## CH3Br on W(110)
rev-vdW-DF2 results
ΔZPE of adsorption: 0 eV
net QTAIM charge on the adsorbate: -0.10 e
ΔΦ (after minus before adsorption) at one adsorbate per 1.14 nm²: -0.77 eV
ω_max of the adsorbate (harmonic): 3117 cm⁻¹

## cyclo[CH2CH2CH2CH2CH2CH2] adsorbed on Si/Ti-terminated C54-TiSi2(131) (axes a < b < c)
rev-vdW-DF2 results
ΔZPE of adsorption: 0.01 eV
net QTAIM charge on the adsorbate: -0.06 e
ΔΦ (after minus before adsorption) at one adsorbate per 1.11 nm²: -0.48 eV
ω_max of the adsorbate (harmonic): 2968 cm⁻¹

## Cl(ads) as an atomic adsorbate on Al-terminated Ni2Al3(10-11)
rev-vdW-DF2 results
ΔZPE of adsorption: 0.02 eV
net QTAIM charge on the adsorbate: -0.88 e
ΔΦ (after minus before adsorption) at one adsorbate per 1.21 nm²: 0.19 eV
ω_max of the adsorbate (harmonic): 223 cm⁻¹

## Al(Me-amd)(CH3)2 adsorbed on Al/Cu-terminated θ-CuAl2(101), Me-amd: N,N'-dimethylacetamidinate
rev-vdW-DF2 results
ΔZPE of adsorption: 0.04 eV
net QTAIM charge on the adsorbate: -0.23 e
ΔΦ (after minus before adsorption) at one adsorbate per 1.41 nm²: -0.62 eV
ω_max of the adsorbate (harmonic): 3074 cm⁻¹

## AlClF2 adsorbed on Al/Ru-terminated RuAl(110)
rev-vdW-DF2 results
remark: some starts fell apart, so it may be short-lived
ΔZPE of adsorption: 0.01 eV
net QTAIM charge on the adsorbate: -0.22 e
ΔΦ (after minus before adsorption) at one adsorbate per 1.01 nm²: 0.77 eV
ω_max of the adsorbate (harmonic): 801 cm⁻¹

## Ru(acac)2(CO)2 adsorbed on Ru/Si-terminated CsCl-type RuSi(110), acac: acetylacetonate
rev-vdW-DF2 results
ΔZPE of adsorption: -0.02 eV
net QTAIM charge on the adsorbate: -1.15 e

## BF3 on Ir(100)
rev-vdW-DF2 results
ΔZPE of adsorption: 0.01 eV
net QTAIM charge on the adsorbate: -0.05 e
ΔΦ (after minus before adsorption) at one adsorbate per 1.19 nm²: -0.03 eV
ω_max of the adsorbate (harmonic): 1391 cm⁻¹

## cyclo[CH2CH2CH2CH2CH2CH2] adsorbed on Rh(100)
rev-vdW-DF2 results
ΔZPE of adsorption: -0.09 eV
net QTAIM charge on the adsorbate: 0.05 e
ΔΦ (after minus before adsorption) at one adsorbate per 1.16 nm²: -0.70 eV
ω_max of the adsorbate (harmonic): 2973 cm⁻¹

## SiCl2I2 surface species on NiSi(010) with Ni and Si in the outermost layer (axis lengths b < a < c)
rev-vdW-DF2 results
ΔZPE of adsorption: 0 eV
net QTAIM charge on the adsorbate: -0.07 e
ΔΦ (after minus before adsorption) at one adsorbate per 1.16 nm²: -0.41 eV
ω_max of the adsorbate (harmonic): 549 cm⁻¹

## AlHBr2 on Al-terminated D0₂₃-ZrAl3(110)
rev-vdW-DF2 results
ΔZPE of adsorption: 0.02 eV
net QTAIM charge on the adsorbate: -1.25 e
ΔΦ (after minus before adsorption) at one adsorbate per 1.47 nm²: 0.26 eV
ω_max of the adsorbate (harmonic): 1297 cm⁻¹

## Co(tmeda)Cl2 adsorbed on Si-terminated CoSi2(111), tmeda: tetramethylethylenediamine
rev-vdW-DF2 results
remark: some starts fell apart, so it may be short-lived
ΔZPE of adsorption: 0.02 eV
net QTAIM charge on the adsorbate: -0.73 e
ΔΦ (after minus before adsorption) at one adsorbate per 1.49 nm²: -1.34 eV

## AlH2(hfac) adsorbed on Al/Cu-terminated η2-CuAl(001) (axes b < c < a), hfac: hexafluoroacetylacetonate
rev-vdW-DF2 results
ΔZPE of adsorption: -0.02 eV
net QTAIM charge on the adsorbate: -1.99 e
ΔΦ (after minus before adsorption) at one adsorbate per 1.48 nm²: 0.68 eV
ω_max of the adsorbate (harmonic): 3105 cm⁻¹

## NiCl2 adsorbed on the Al-terminated NiAl(100) surface
rev-vdW-DF2 results
ΔZPE of adsorption: 0.03 eV
net QTAIM charge on the adsorbate: -2.51 e
ΔΦ (after minus before adsorption) at one adsorbate per 1.0 nm²: 0.45 eV
ω_max of the adsorbate (harmonic): 277 cm⁻¹